First-principles data

r²SCAN + spin-orbit coupling gives Mg2Rh5BeB2 (space group P4/mbm) (remark: The undoped crystal's own electrons and holes change the coefficient by 10 μV/K or more up to 10²¹ per cm³ at 300 K, up to 10²¹ at 600 K and up to 10²¹ at 900 K, and the second set's often at heavier doping and lower temperature too. Those values hang on the overlap, and on giving electrons and holes the same relaxation time. r2SCAN can close a real gap) a 900 K thermoelectric power (TEP) without doping of 8 μV/K.

r²SCAN + spin-orbit coupling gives CaP2 (space group No. 14) (remark: The undoped crystal's own electrons and holes change the coefficient by 10 μV/K or more up to 10¹⁸ per cm³ at 900 K, and the second set's often at heavier doping and lower temperature too. Those values hang on the gap, and on giving electrons and holes the same relaxation time. r2SCAN usually makes a gap too narrow. HSE06 gives these bands a gap of 1.52 eV) a S (undoped, highest-σ direction, 600 K) of 187 μV/K, a S (undoped, highest-σ direction, 900 K) of 99 μV/K, a zero-doping Seebeck coefficient at 600 K in the second most conductive principal direction of 208 μV/K, an intrinsic Seebeck coefficient along the least conductive principal axis at 600 K of -431 μV/K and an intrinsic Seebeck coefficient along the least conductive principal axis at 900 K of -298 μV/K.

HSE06 + spin-orbit coupling gives CaGe3S4 (space group No. 63) a thermoelectric power of the undoped crystal parallel to the a axis at 600 K of 227 μV/K and a thermoelectric power of the undoped crystal parallel to the a axis at 900 K of -7 μV/K.

HSE06 + spin-orbit coupling predicts that 6R-calcium digermanide has a c-axis Seebeck coefficient αc (undoped, T = 900 K) of 2 μV/K.

r²SCAN + spin-orbit coupling predicts that TaPtTe5 (space group Cmcm) (remark: The undoped crystal's own electrons and holes change the coefficient by 10 μV/K or more up to 10²¹ per cm³ at 300 K, up to 10²¹ at 600 K and up to 10²¹ at 900 K, and the second set's often at heavier doping and lower temperature too. Those values hang on the overlap, and on giving electrons and holes the same relaxation time. r2SCAN can close a real gap) has a thermoelectric power of the undoped crystal parallel to the a axis at room temperature of 5 μV/K, a thermoelectric power of the undoped crystal parallel to the a axis at 600 K of 10 μV/K, a thermoelectric power of the undoped crystal parallel to the a axis at 900 K of 15 μV/K and a Sb (undoped, 300 K) of 22 μV/K.

HSE06 + spin-orbit coupling gives caesium lead bromide (space group No. 127) a thermoelectric power of the undoped crystal parallel to the a axis at 600 K of 87 μV/K and a c-axis Seebeck coefficient αc (undoped, T = 600 K) of -118 μV/K.

HSE06 + spin-orbit coupling predicts that CuRhSnS4 (space group Imma) has a thermoelectric power of the undoped crystal parallel to the a axis at 900 K of -532 μV/K, a Sb (undoped, 900 K) of -619 μV/K and a c-axis Seebeck coefficient αc (undoped, T = 900 K) of -599 μV/K.

r²SCAN + spin-orbit coupling predicts that BiMgSr2P (space group No. 36) (remark: The undoped crystal's own electrons and holes change the coefficient by 10 μV/K or more up to 10¹⁸ per cm³ at 900 K, and the second set's often at heavier doping and lower temperature too. Those values hang on the gap, and on giving electrons and holes the same relaxation time. r2SCAN usually makes a gap too narrow. HSE06 gives these bands a gap of 0.95 eV) has a c-axis Seebeck coefficient αc (undoped, T = 900 K) of 5 μV/K.

r²SCAN + spin-orbit coupling gives SiAsS3 (space group C2/m) an intrinsic Seebeck coefficient along the least conductive principal axis at 900 K of 204 μV/K.

r²SCAN + spin-orbit coupling predicts that lead carbodiimide (space group No. 62) has a thermoelectric power of the undoped crystal parallel to the a axis at 900 K of 105 μV/K, a Sb (undoped, 900 K) of -548 μV/K and a c-axis Seebeck coefficient αc (undoped, T = 900 K) of -634 μV/K.

r²SCAN + spin-orbit coupling predicts that Ca3GeO (space group Pnma) (remark: The undoped crystal's own electrons and holes change the coefficient by 10 μV/K or more up to 10¹⁸ per cm³ at 600 K and up to 10¹⁹ at 900 K, and the second set's often at heavier doping and lower temperature too. Those values hang on the gap, and on giving electrons and holes the same relaxation time. r2SCAN usually makes a gap too narrow. HSE06 gives these bands a gap of 0.65 eV) has a thermoelectric power of the undoped crystal parallel to the a axis at 600 K of 8 μV/K.

r²SCAN + spin-orbit coupling gives Zr2N2Se (space group P63/mmc) (remark: The undoped crystal's own electrons and holes change the coefficient by 10 μV/K or more up to 10¹⁸ per cm³ at 600 K and up to 10¹⁹ at 900 K, and the second set's often at heavier doping and lower temperature too. Those values hang on the gap, and on giving electrons and holes the same relaxation time. r2SCAN usually makes a gap too narrow. HSE06 gives these bands a gap of 1.13 eV) a c-axis Seebeck coefficient αc (undoped, T = 600 K) of 148 μV/K and a c-axis Seebeck coefficient αc (undoped, T = 900 K) of 35 μV/K.

HSE06 + spin-orbit coupling gives Zn2Cu2Ca3P4 (space group No. 164) a thermoelectric power of the undoped crystal parallel to the a axis at room temperature of 643 μV/K and a c-axis Seebeck coefficient αc (undoped, T = 300 K) of -810 μV/K.

HSE06 + spin-orbit coupling predicts that Zn3YN3 (space group No. 194) has a 900 K thermoelectric power (TEP) without doping of -641 μV/K.

r²SCAN + spin-orbit coupling predicts that LaPdP (space group P63/mmc) (remark: The undoped crystal's own electrons and holes change the coefficient by 10 μV/K or more up to 10²⁰ per cm³ at 300 K, up to 10²¹ at 600 K and up to 10²¹ at 900 K, and the second set's often at heavier doping and lower temperature too. Those values, of which some even have their sign reversed, hang on the overlap, and on giving electrons and holes the same relaxation time. r2SCAN can close a real gap. HSE06 gives these bands no gap) has a 600 K thermoelectric power (TEP) without doping of -6 μV/K and a 900 K thermoelectric power (TEP) without doping of -6 μV/K.

HSE06 + spin-orbit coupling gives Bi2CaBa3O9 (space group No. 164) a 900 K thermoelectric power (TEP) without doping of -614 μV/K.

r²SCAN + spin-orbit coupling predicts that PbBi4Te7 (space group P-3m1) (remark: The undoped crystal's own electrons and holes change the coefficient by 10 μV/K or more up to 10¹⁹ per cm³ at 300 K, up to 10²⁰ at 600 K and up to 10²⁰ at 900 K, and the second set's often at heavier doping and lower temperature too. Those values hang on the gap, and on giving electrons and holes the same relaxation time. r2SCAN usually makes a gap too narrow. HSE06 gives these bands a gap of 0.07 eV) has a 300 K thermoelectric power (TEP) without doping of 24 μV/K, a 600 K thermoelectric power (TEP) without doping of 23 μV/K and a 900 K thermoelectric power (TEP) without doping of 6 μV/K.

HSE06 + spin-orbit coupling predicts that CuAu-ordered Ga2AsP has a thermoelectric power of the undoped crystal parallel to the a axis at 900 K of -124 μV/K.

HSE06 + spin-orbit coupling gives Sn3Bi2Te2S4 (space group No. 166) a c-axis Seebeck coefficient αc (undoped, T = 300 K) of 131 μV/K, a c-axis Seebeck coefficient αc (undoped, T = 600 K) of 159 μV/K and a c-axis Seebeck coefficient αc (undoped, T = 900 K) of 143 μV/K.

r²SCAN + spin-orbit coupling predicts that Ba3Si4P6 (space group No. 11) (remark: The undoped crystal's own electrons and holes change the coefficient by 10 μV/K or more up to 10¹⁹ per cm³ at 900 K, and the second set's often at heavier doping and lower temperature too. Those values hang on the gap, and on giving electrons and holes the same relaxation time. r2SCAN usually makes a gap too narrow. HSE06 gives these bands a gap of 1.08 eV) has a S (undoped, highest-σ direction, 300 K) of -831 μV/K and a zero-doping Seebeck coefficient at room temperature in the second most conductive principal direction of 522 μV/K.

r²SCAN + spin-orbit coupling predicts that lanthanum fluoroselenide (space group No. 194) has a 900 K thermoelectric power (TEP) without doping of -390 μV/K.

r²SCAN + spin-orbit coupling gives SrBaOTe (space group No. 129) a 900 K thermoelectric power (TEP) without doping of -403 μV/K.

HSE06 + spin-orbit coupling predicts that Li2Sb (space group No. 190) has a 300 K thermoelectric power (TEP) without doping of 2 μV/K.

HSE06 + spin-orbit coupling gives InRh2Ta2Sb (space group No. 122) a 600 K thermoelectric power (TEP) without doping of -158 μV/K.

HSE06 + spin-orbit coupling predicts that CsGeTaS5 (space group No. 2) has a zero-doping Seebeck coefficient at 900 K in the second most conductive principal direction of 320 μV/K.

HSE06 + spin-orbit coupling gives NiNb2Se2S4 (space group No. 12) a 300 K thermoelectric power (TEP) without doping of -5 μV/K and a 600 K thermoelectric power (TEP) without doping of -6 μV/K.

r²SCAN + spin-orbit coupling gives Sr3In4Pb (space group Cmcm) (remark: The undoped crystal's own electrons and holes change the coefficient by 10 μV/K or more up to 10²⁰ per cm³ at 300 K, up to 10²¹ at 600 K and up to 10²¹ at 900 K, and the second set's often at heavier doping and lower temperature too. Those values hang on the overlap, and on giving electrons and holes the same relaxation time. r2SCAN can close a real gap. HSE06 gives these bands no gap) a Sb (undoped, 300 K) of 1 μV/K, a Sb (undoped, 600 K) of 0 μV/K and a Sb (undoped, 900 K) of -1 μV/K.

r²SCAN + spin-orbit coupling predicts that CaY2S4 (space group Pnma) has a thermoelectric power of the undoped crystal parallel to the a axis at 900 K of -738 μV/K, a Sb (undoped, 900 K) of -940 μV/K and a c-axis Seebeck coefficient αc (undoped, T = 900 K) of 430 μV/K.

HSE06 + spin-orbit coupling predicts that Bi2CaBa2 (space group No. 36) has a thermoelectric power of the undoped crystal parallel to the a axis at 600 K of -476 μV/K, a thermoelectric power of the undoped crystal parallel to the a axis at 900 K of -344 μV/K, a Sb (undoped, 600 K) of -554 μV/K, a Sb (undoped, 900 K) of -356 μV/K, a c-axis Seebeck coefficient αc (undoped, T = 600 K) of -48 μV/K and a c-axis Seebeck coefficient αc (undoped, T = 900 K) of -180 μV/K.

HSE06 + spin-orbit coupling predicts that Pt3Sc2Si2 (space group No. 55) has a c-axis Seebeck coefficient αc (undoped, T = 300 K) of 9 μV/K.

HSE06 + spin-orbit coupling gives TlHf2C MAX phase a thermoelectric power of the undoped crystal parallel to the a axis at 600 K of 6 μV/K.

HSE06 + spin-orbit coupling gives LaTeF (space group No. 194) a thermoelectric power of the undoped crystal parallel to the a axis at 600 K of -209 μV/K and a c-axis Seebeck coefficient αc (undoped, T = 600 K) of -791 μV/K.